First-principles data

* isolated slab with 8 metal-atom layers built from bulk non-polar Pbcn Hf₀.₅Zr₀.₅O₂ in the (011) orientation, Miller indices referred to a 4.9 × 5.7 × 5.2 Å cell, alternating Hf and Zr planes, 2 H₂O adsorbed per 38 Å² cell on each surface: one-shot HSE06 on r2SCAN+rVV10 orbitals and geometries (remark: not checked against measurements; it may have no barrier to the lower form; only metastable) energy relative to the bulk monoclinic (P21/c) phase and free H2O at 0 K 193.1 meV per cation